With r2SCAN+rVV10, we obtain for a neutral Bi atom on Si's site in hydrogen-terminated Si(001)-2×1 surface with an in-plane strain of −3.0% (2.22 nm² cell) (remark: the dopant has lost some of that site's bonds) a Hirshfeld charge of the Bi atom (in the top atomic layer) of 0.16 e.